* tetragonal ScTiCuGa (P4mm): HSE06 elastic constant C13 91.44 GPa, elastic constant C33 150.1 GPa, elastic constant C44 80.45 GPa, Poisson's ratio (Voigt–Reuss–Hill average) 0.306, polycrystalline P-wave velocity 5.476 km s⁻¹, transverse sound velocity vt of the polycrystalline aggregate 2.897 km s⁻¹
* Nb3CoAl3Ga2 (P-62m): PBEsol elastic constant C13 126.8 GPa, elastic constant C33 221.2 GPa, elastic constant C44 116.8 GPa, largest local magnetic moment (spin contribution) 0.405 μB, Poisson's ratio (Voigt–Reuss–Hill average) 0.299, polycrystalline P-wave velocity 6.111 km s⁻¹
* tetragonal B5N4As (I-4): PBEsol elastic constant C13 149.2 GPa, elastic constant C33 587.1 GPa, elastic constant C44 316.2 GPa, Poisson's ratio (Voigt–Reuss–Hill average) 0.146, HV (empirical estimate) 40.97 GPa, polycrystalline P-wave velocity 12.40 km s⁻¹
* tetragonal NbCu (P4/mmm): BEEF-vdW elastic constant C13 122.4 GPa, elastic constant C33 214.4 GPa, elastic constant C44 98.53 GPa, Poisson's ratio (Voigt–Reuss–Hill average) 0.353, polycrystalline P-wave velocity 5.110 km s⁻¹, transverse sound velocity vt of the polycrystalline aggregate 2.432 km s⁻¹
* tetragonal AgCuSc2S4 (I-42m): PBEsol elastic constant C13 64.40 GPa, elastic constant C33 74.67 GPa, elastic constant C44 10.39 GPa, Poisson's ratio (Voigt–Reuss–Hill average) 0.434, polycrystalline P-wave velocity 4.782 km s⁻¹, transverse sound velocity vt of the polycrystalline aggregate 1.637 km s⁻¹
* rhombohedral Sr3Bi2Se4Te2 (R-3m): rVV10 elastic constant C13 26.06 GPa, elastic constant C33 51.64 GPa, elastic constant C44 27.50 GPa, Poisson's ratio (Voigt–Reuss–Hill average) 0.253
* rhombohedral ordered In0.25Al0.75As0.5Sb0.5 (R3m): PBEsol elastic constant C13 31.91 GPa, elastic constant C33 110.8 GPa, elastic constant C44 26.67 GPa, Poisson's ratio (Voigt–Reuss–Hill average) 0.277, HV (empirical estimate) 4.564 GPa, polycrystalline P-wave velocity 4.673 km s⁻¹
* tetragonal ordered Mg0.2Zn0.8Se (I-4m2): HSE06 elastic constant C13 48.13 GPa, elastic constant C33 82.24 GPa, elastic constant C44 34.40 GPa, Poisson's ratio (Voigt–Reuss–Hill average) 0.309, polycrystalline P-wave velocity 4.441 km s⁻¹, transverse sound velocity vt of the polycrystalline aggregate 2.335 km s⁻¹